First-principles data

HfB2 (P6/mmm), Ni on B's site by DFT-r2SCAN → QTAIM atomic charge q(Ni) -1.04 e, μ(Ni) 0 Bohr magnetons, trace of the relaxation volume tensor 8.9 Å^3, minimum Ni-B distance 1.93 Å